DFT results

| Compound | Symmetry | Theory | N(E) within ~0.4 eV of EF [states/eV per atom] |
|---|---|---|---|
| NiCuTe₄ | P2/m | mBEEF | 0.538 |